First-principles data

a shorted capacitor of wurtzite Zn0.67Mg0.33O (0001) between N-ended TiN(111) electrodes, 8 cation planes thick, ordered alloy with zigzag chains of the rarer cation, rock-salt TiN strained to fit the film, abrupt single-domain model
functional: r2SCAN+rVV10
remark: this method missed its lab check; the electrode is strained by up to 6.1%; an electrode reconstructed; a band edge is near the Fermi level in r2SCAN+rVV10, so carriers may spill into the film; includes any change in the interface's bonding
change in electron Schottky barrier height on polarization reversal (P away from minus toward the electrode): -0.84 eV
Δφ$_{Bn}$ on switching P from pointing toward the electrode to pointing away from it, scaled to the thick-film limit: -0.80 eV
eff. screening length: -0.043 angstrom

gaseous GeMe(OH)3, name: trihydroxy(methyl)germane
functional: CCSD(T)//ωB97X-D3(BJ)
remark: not checked against measurements
first vertical ionization energy: 11.17 eV
adiabatic ionisation energy: 10.26 eV

gaseous OsO2F, name: fluorodioxoosmium
functional: ωB97M-V//ωB97X-D3(BJ)
remark: not checked against measurements; spin-contaminated
first vertical ionization energy: 10.60 eV

gaseous SiCl2(CH3)2, 10 Pa mixed with 100 Pa of N$_{2}$
functional: unimolecular rate theory on PBE0-D3(BJ)
remark: the same calculation in ωB97M-V missed its lab check on main-group rates; faster routes may be missing
log10(total rate constant/s⁻¹) for single-step unimolecular thermal decomposition at 100 °C: -29.9
log10(total rate constant/s⁻¹) for single-step unimolecular thermal decomposition at 200 °C: -20.7
log10(total rate constant/s⁻¹) for single-step unimolecular thermal decomposition at 300 °C: -14.6
log10(total rate constant/s⁻¹) for single-step unimolecular thermal decomposition at 400 °C: -10.1
temperature needed for one-step unimolecular decomposition at a total rate of 0.01 s⁻¹: 675 °C

gas-phase ion-pair formation e⁻ + OiPr → Me2CO⁺ + H⁻ + e⁻, parent molecule: isopropoxyl radical
functional: ωB97M-V//ωB97X-D3(BJ)
remark: not checked against measurements
reaction threshold energy from thermochemistry at 0 K: 9.24 eV

clean Si(111)-2×2 with adatoms, reaction NH3(g) → NH2* + H* (dissociative adsorption; NH2 goes to the Si adatom and H to the Si rest atom) at an adatom and the nearest rest atom (bare Si and bare Si), 1.54 nm² surface cell
functional: HSE06-D3(BJ)//r2SCAN+rVV10
remark: its k-points omit Γ, so the gap may be too wide
calculated thin-slab band gap including surface states before the reaction: 1.12 eV
position of the slab's highest filled level on the vacuum scale prior to the reaction step: -5.25 eV
position of the initial slab's lowest empty electronic state relative to E$_{vac}$: -4.13 eV
calculated E$_{LUMO}$ − E$_{HOMO}$ of the thin slab in the TS configuration (surface states counted): 1.03 eV
calculated E$_{gap}$ (thin slab, incl. surface states, products adsorbed): 1.03 eV

amorphous indium gallium zinc oxide with an atomic ratio of In:Ga:Zn = 10:1:1, O atom (bonded to 3 In at 2.01 to 2.17 Å), defect-free, melt-quenched sample 3
functional: HSE06 on r2SCAN geometries
remark: such values missed their lab check; a learned potential made the glass
oxygen-17 quadrupolar coupling C_Q: 5.62 MHz

rutile TiO$_{2}$ supercell (8 formula units) with 4 Ce substituting for Ti, one special quasirandom structure, relaxed to zero stress, P1, a ≤ b in the ideal rutile setting
functional: r2SCAN+rVV10
remark: not checked against measurements; the rutile cell is partly reconstructed; the cell is polar, so this may be a frozen ferroelectric's response; undoped rutile TiO2 comes out much too soft; includes local shifts around the defects
ionic polarization P$_{ion}$ (nominal charges): 22.3 μC cm⁻²

bare Ru(0001) versus β-Si3N4(0001) with 6.0 OH and 6.0 NH per nm², initial uptake of tricarbonyl(trimethylenemethane)ruthenium after the inhibitor aniline (100 Pa; a layer with a one-molecule gap in each cell wherever it stays), precursor at 10 Pa
functional: transition-state theory on optB88-vdW//r2SCAN+rVV10 (no better than guessing on published processes)
remark: r2SCAN+rVV10 missed its lab check on sticking probabilities; first steps on ideal surfaces, not a film's selectivity; the limits are for a further step that takes 1 s or no time; the slab has a lower form; this approach missed its lab check on selectivity; uptake on Ru(0001) may be too high; uptake on hydroxylated Si3N4 may be too low
lower bound of log10 of the Ru(0001)-to-hydroxylated-Si$_{3}$N$_{4}$ uptake-rate ratio at 250 °C: 11.2
lower bound of log10 of the Ru(0001)-to-hydroxylated-Si$_{3}$N$_{4}$ uptake-rate ratio at 350 °C: 10.2
upper bound on log₁₀(r_Ru(0001)/r_Si$_{3}$N$_{4}$) for hydroxylated Si$_{3}$N$_{4}$ at 250 °C: 12.5
upper bound on log₁₀(r_Ru(0001)/r_Si$_{3}$N$_{4}$) for hydroxylated Si$_{3}$N$_{4}$ at 350 °C: 12.3

pseudomorphic Rh on a WS$_{2}$ monolayer
functional: rev-vdW-DF2
remark: the same calculation in r2SCAN+rVV10 missed its lab check on wetting
ΔE per atom for adding monolayer 1 from unstrained bulk metal (< 0 for wetting): 2.02 eV
differential formation energy per atom of monolayer 2 (reference: unstrained bulk metal): 0.79 eV
differential formation energy per atom of monolayer 3 (reference: unstrained bulk metal): 0.52 eV
formation energy of the first monolayer per unit area, from the bulk metal and the bare substrate: 3.70 J/m2
binding energy per atom of the first monolayer relative to free atoms (positive = bound): 4.09 eV

Σ17(223)[1$\bar{1}$0] STGB in rocksalt MgO
functional: PBEsol
remark: not checked against measurements
separation work: 2.72 J/m2

lithium tantalate (R3c), LiNbO$_{3}$ prototype, uniaxial deformation normal to the (10$\bar{1}$0) plane, zero transverse strain
functional: HSE06 on r2SCAN geometries
remark: on a coarse k-mesh that may miss the band edges
energy gap E$_{g}$ at the strain of maximum r2SCAN stress: 4.88 eV

α-cristobalite SiO$_{2}$(101) with 4.9 Q³ silanols/nm², C atom (in C7H13N2Zr; bonded to 3 H and N; one of 2 alike) of the adsorbed product of the step O-Zr(C5H5)(NMe2)2* + NH3 → O-Zr(C5H5)(NH2)(NMe2)* + HNMe2 (earlier: ZrCp(NMe2)3 binds at O-H and loses NMe2 as HNMe2), surface coverage 0.61 nm⁻²
functional: HSE06 ΔSCF on r2SCAN+rVV10 geometries
remark: not checked against measurements; the product may have lower forms
C 1s core-level shift relative to C bonded to 3 H and N in gas-phase ZrCp(NMe2)3: 0.42 eV

InGaZnO$_{4}$ quenched into the amorphous state at 3 K ps⁻¹, O atom (bonded to 2 In and 1 Ga; 2.75 Å from the defect) at an O vacancy holding one H (charge -1; as H on metal; the missing O was bonded to 2 Ga and 1 Zn; nearest metals Ga at 1.6 Å, Zn at 1.7 Å, Ga at 2.1 Å, Ga at 3.1 Å and Zn at 3.5 Å)
functional: LAK on r2SCAN geometries
remark: such values missed their lab check; a learned potential made the glass; it may ionize in a larger cell; metals trap two of the electrons, and in HSE06 such forms are almost never as stable as charge +1
oxygen-17 quadrupolar coupling C_Q: 5.36 MHz

planar-constrained hexagonal h-ZnO with 33.3% of the cations replaced by Mg, on a wurtzite-phase (0001) template at -1% epitaxial strain, single quasirandom Zn$_{32}$Mg$_{16}$O$_{48}$ supercell
functional: LDA
remark: not checked against measurements
energy difference from the wurtzite film, E − E$_{film}$(wurtzite): 270.1 meV per formula unit

slab of Si$_{0.5}$Ge$_{0.5}$(100)-(2×1) with each dimer atom capped by a single H and HF subsequently added at an areal density of 1.6 nm⁻², recoil ejection of GeH2 from the surface, kick along the outward normal to the group GeH2 as a whole, which has 1 Ge-Ge and 1 Ge-Si bonds to the surface and whose Ge lies 1.34 Å below the highest atom, 1.22 nm² cell at 0 K, one trajectory after a recoil of 5.498 eV
functional: r2SCAN molecular dynamics
net spin moment inside the atomic spheres of the GeH$_{2}$ at 14.8 fs: 0.00 μ_B
net spin moment inside the atomic spheres of the GeH$_{2}$ at 29.8 fs: 0.00 μ_B
net spin moment inside the atomic spheres of the GeH$_{2}$ at 49.3 fs: 0.00 μ_B
net spin moment inside the atomic spheres of the GeH$_{2}$ at 80.8 fs: 0.00 μ_B
net spin moment inside the atomic spheres of the GeH$_{2}$ at 131.8 fs: 0.00 μ_B

the gas-phase dissociative ionization e⁻ + RuMe3 → RuMe2 + CH3⁺ + 2 e⁻
functional: PBE0-D3(BJ)//ωB97X-D3(BJ)
remark: not checked against measurements
reaction threshold energy from thermochemistry at 0 K: 12.40 eV

hydrogenated a-SiCN containing 39 atom % H (Si$_{36}$N$_{22}$C$_{28}$H$_{54}$ supercell), reaction Si-CH3 + NH3 → Si-NH2 + CH4 of one molecule with one Si-CH3 bond, a single 1.87 Å bond, picked for its low TS energy, between the attacked Si (bound to 2 N, 2 C) and the leaving C (bound to 3 H, 1 Si, angles to the bond 109°, 110°, 114°)
functional: r2SCAN on r2SCAN+rVV10 geometries
remark: the same calculation in r2SCAN+rVV10 missed its lab check on reaction energies; the glass is a bond-switching model
reaction energy E$_{rxn}$ (w.r.t. the isolated molecule and bare glass, by-product outgassed, negative if downhill): -0.94 eV

LuOs$_{2}$ (P6$_{3}$/mmc), structure optimized with r2SCAN
functional: HSE06 + Boltzmann transport with a constant mean free path
remark: the same calculation in r2SCAN missed its lab check; a component's sign depends on the scattering that is assumed; so anisotropic that a polycrystal's value can lie far from the mean
weak-field ordinary Hall coefficient at 295 K with the magnetic field along the a axis: 1.09 ×10⁻¹⁰ m³/C
ordinary weak-field Hall coefficient at 295 K with the field along the c axis (negative for electron-like carriers): -1.30 ×10⁻¹⁰ m³/C
directionally averaged low-field Hall coefficient R$_{0}$ at T = 295 K: 0.293 ×10⁻¹⁰ m³/C

aqueous acid–base equilibrium [Zr(O$_{2}$)(OH)$_{2}$(H$_{2}$O)$_{2}$] ⇌ H⁺ + [Zr(O$_{2}$)(OH)$_{3}$(H$_{2}$O)]⁻, ligand, in any protonation state: peroxide
functional: ωB97M-V/SMD//B3LYP-D4 with 12 explicit outer waters plus a DLPNO-CCSD(T) correction found without them
remark: the same calculation in ωB97M-V/SMD missed its lab check; the method's mean absolute error on like measurements is 1.9 log units
pKa (25 °C): 5.4

the gas-phase dissociative electron attachment e⁻ + ClO → O⁻ + Cl
functional: PBE0-D3(BJ)//ωB97X-D3(BJ)
remark: not checked against measurements
reaction threshold energy from thermochemistry at 0 K: 1.45 eV

non-polar orthorhombic (Pbcn) ZrO2 with Mo on 12.5% of the cation sites and compensating vacancies on 6.25% of the cation sites, stress-free, one quasi-random Zr26Mo4O64 cell
functional: PBEsol
remark: not checked against measurements
calculated energy gap (counting any defect levels): 2.01 eV

gas-phase reaction Ir(MeCp)(chd) → Ir(MeCp) + chd, chd: 1,3-cyclohexadiene
functional: a collision-limit estimate on PBE0-D3(BJ)
remark: not checked against measurements
upper bound on log10(k∞/s⁻¹) at 200 °C: -30.2
upper bound on log10(k∞/s⁻¹) at 300 °C: -21.2
upper bound on log10(k∞/s⁻¹) at 400 °C: -14.9

LuF$_{2}$⁻(g) → LuF(g) + F⁻(g)
functional: ωB97M-V//ωB97X-D3(BJ)
remark: not checked against measurements
ΔE$_{diss}$(0 K): 3.77 eV

sinoite (disilicon dinitride oxide), F-on-O substitution complexed with a F-on-O substitution, charge state 0, C1 symmetry
functional: PBEsol at r2SCAN's lattice
average F–Si bond length (2 bonds) for the defect F atom farther from its nearest Si: 1.796 angstrom
length of the shortest F–Si bond at the defect center: 1.773 angstrom

a-Si$_{3}$N$_{4}$ slab terminated by NH$_{2}$ (4.3 nm⁻²) and NH (4.3 nm⁻²), reaction CF3C2H4SH → C3H4F3S* + H* (by S-H scission, opening one of the surface's Si-N bonds), 1.16 nm² surface unit cell
functional: r2SCAN+rVV10
remark: not checked against measurements; its edge-sharing tetrahedra may be unusually reactive; one patch of a glass that a learned potential made; the slab has a lower form
ΔE$_{rxn}$ (separated reactants → adsorbed products): -0.59 eV

the reaction SiBr2* → SiBr* + Br* on Si-terminated TiSi(210) (axes b < c < a)
functional: harmonic transition-state theory on RPBE//rev-vdW-DF2
log10 of the forward rate coefficient in s⁻¹ at 200 °C: 11.3
log10 of the forward rate coefficient in s⁻¹ at 300 °C: 11.5
log10 of the forward rate coefficient in s⁻¹ at 400 °C: 11.7
log10 of the reverse reaction rate per site in s⁻¹ at unit coverages and 300 °C: 11.1
log10 of the reaction probability per gas-surface collision at 300 °C: 0.0

[RuF2(H2O)4]²⁺(aq), octahedral, S = 1
functional: ωB97M-V/SMD//B3LYP-D4 with no outer waters
Ru partial atomic charge (IAO): 1.85 e
mean partial charge per fluorine ligand in the intrinsic atomic orbital basis: -0.51 e
mean IAO partial charge on the H₂O ligands: 0.29 e
IAO charge on the most positive H: 0.467 e
spin population on Ru: 1.64

Ge-Si bond oxidation in an aqueous medium with H$_{2}$O$_{2}$ as the oxidizing agent (SiGe represented by a GeHF$_{2}$-SiH$_{3}$ cluster), extra explicit H2O: 3, etchant: 1 mol/L, reaction type: multistep oxidation
functional: ωB97M-V/SMD//B3LYP-D4
remark: this method missed its lab check; ωB97M-V's barriers for Ge and SiGe are far above those from measured etch rates
activation free energy at 25 °C (largest rise from the reactants or any earlier minimum): 85.4 kJ mol⁻¹
log₁₀(k$_{TST}$/s⁻¹) per bond (25 °C, [etchant] = 1 M): -2.2
decimal logarithm of the second-order Eyring rate coefficient per bond in dm³ mol⁻¹ s⁻¹ at 25 °C and infinite dilution: -2.2

reaction SiCl4* → SiCl3* + Cl* on Si-terminated PtSi(011) (axes b < a < c) precovered with 15.8 Si per nm², 1.58 nm² surface supercell
functional: r2SCAN+rVV10//rev-vdW-DF2
remark: the same calculation in rev-vdW-DF2 missed its lab check on clean surfaces' barriers; the search may have missed a lower arrangement of the layer
activation energy (E$_{a}$) relative to the adsorbed reactant state: 0.73 eV
TS energy vs. gas-phase reactant: 0.28 eV
change in transition-state energy from the clean surface, with both energies relative to the gas: 0.16 eV

amorphous indium gallium zinc oxide with an atomic ratio of In:Ga:Zn = 1:3:2, Ga atom (bonded to 5 O; 3.12 Å from the defect) at interstitial H (charge +1; as a hydroxyl; nearest metals Zn at 2.4 Å, In at 2.5 Å, In at 2.8 Å, Ga at 2.9 Å and Zn at 2.9 Å)
functional: HSE06 on r2SCAN geometries
remark: such values missed their lab check; a learned potential made the glass; the sign means little, as η is near 1
⁷¹Ga quadrupole coupling C_Q (eQV_zz/h): 12.5 MHz

amorphous indium gallium zinc oxide with an atomic ratio of In:Ga:Zn = 2:1:1, Ga atom (neighbours O at 1.84, 1.85, 1.86, 2.08 and 2.11 Å; nearest metal Zn at 2.87 Å; 2.54 Å from the defect) at interstitial H (charge +1; as a hydroxyl; nearest metals Zn at 2.5 Å, Ga at 2.5 Å, In at 2.6 Å, Ga at 2.7 Å and In at 2.8 Å)
functional: LAK on r2SCAN geometries
remark: such values missed their lab check; a learned potential made the glass; the sign means little, as η is near 1
⁷¹Ga quadrupole coupling C_Q (eQV_zz/h): 21.7 MHz
η (EFG): 0.93